DFT results

AlGaIr2Ca2 in #15, ruthenium at the iridium position (Ru_{Ir}), substituted fraction x = 1/8 / r2SCAN / a-axis lattice constant 8.360 Å / lattice parameter b 13.89 Å / unit cell dimension c 5.912 Å / ⟨d_NN⟩ (dopant site, 4-fold coordination) 2.490 Å / per-atom volume change ΔV/V_0 -0.128 %
VMnRbBr6 in #149 / r2SCAN (remark: doubtful: the run may have ended in a false, metastable or unconverged electronic or spin state) / electronic DOS in a window of about ±0.4 eV centered on the Fermi energy 0.447 states/eV per atom
AlB2-type ScB2 in P6/mmm, K substituting for Sc, 1 in 8 / LDA (remark: doubtful: it includes the strain energy of another functional's geometry) / energy of substitution 7.23 eV
PbCaLi2Cl6 in #146, neutral lead antisite on the lithium site (Pb_{Li}) (site 2 of 2), supercell size: 30 atoms / r2SCAN / net μ_spin per cell 1 μB / maximum local spin moment 0.256 μB
Ni3Co2 in #139 / r2SCAN / electronic DOS in a window of about ±0.4 eV centered on the Fermi energy 0.873 states/eV per atom / spin polarization near E_F -69.18 % / modulus of rigidity (Hill average) 93.71 GPa / Hill-averaged Young's modulus 246.5 GPa / maximum local spin moment 1.983 μB / Voigt-Reuss-Hill Poisson ratio ν_VRH 0.315; vs experiment: Co0.4Ni0.6 (alloy, Fm-3m): Young's modulus 199.07 GPa (film, electrodeposited)
Al4GaP2As3 in #160, (11-20) facet, thickness t = 5.9 Å / PBEsol / surface energy σ 0.90 J/m^2
MnCrNb2 in #225, (110) facet, thickness t = 4.3 Å / r2SCAN / surface energy σ 2.14 J/m^2
Sr2Ca4La in P3m1, (11-20) surface, 5.8 Å film / WC / work function 1.34 eV